r²SCAN predicts that the 12 non-hydroxyl O atoms (those within 4 Å of the defect) at interstitial H (charge +1; as a hydroxyl; nearest metals In at 2.6 Å, In at 2.7 Å, Ga at 3.0 Å, Ga at 3.0 Å and Zn at 3.4 Å) in InGaZnO₄ in the amorphous phase (remark: not checked against measurements; a learned potential made the glass; without the cell's charged background, about 0.2 eV higher per unit of positive charge) has an average initial-state O 1s BE shift vs. the same atoms in the defect-free cell of -0.04 eV.